* Y2RhCuAl4 [Amm2]: DFT (r2SCAN) real part of the dielectric function at 633 nm -1.0, Im(ε) at 633 nm 19